Computed values

Formula; Symmetry; Functional; R at λ = 450 nm [%]; R at λ = 550 nm [%]; R at λ = 633 nm [%]; R at λ = 650 nm [%]
Ca-Au-Ga compound Ca2Au3Ga2; Cmcm, No. 63; DFT-r2SCAN; 51; 54; 59; 60
La-Y-Bi compound LaY2Bi3; P-3m1, No. 164; r2SCAN+rVV10; 41; 40; 40; 40
Ta-Rh-Au compound Ta2Rh2Au; P4/mbm, No. 127; DFT-r2SCAN; 50; 50; 48; 49
Sc-Ti-Ni-Cu compound ScTiNiCu; F-43m, No. 216; DFT-r2SCAN; 41; 33; 49; 50
La-Sc-Ag compound LaSc3Ag2; P4/mmm, No. 123; DFT-r2SCAN; 55; 56; 57; 58
Ba-Mg-Zn compound Ba2Mg5Zn5; Pmmm, No. 47; DFT-r2SCAN; 64; 64; 67; 68
MgZrP2 (magnesium zirconium phosphide); R-3m, No. 166; DFT-r2SCAN; 28; 40; 53; 54
Ca-Au-Al compound Ca12Au6Al; Im-3, No. 204; DFT-r2SCAN; 49; 61; 60; 61